Simulation summary

compound; symmetry; system; theory; result
ZnAl4As4Te; #160; -; HSE06; "density 4.155 g/cm³; mean distance to the nearest neighbour 2.477 Å; lattice constant a 4.068 Å; lattice constant c 50.24 Å; mean distance from the Te site to its 4 nearest neighbours 2.617 Å"
Ba2MnZnO2SeS; P3m1; spins ferromagnetic; PBEsol; energy of formation -1.75 eV per atom